DFT-r2SCAN run on Mg2CdHgZnTe5 (No. 8) finished: lowest optical phonon frequency at Γ (imaginary shown as negative) = 25.31 cm-1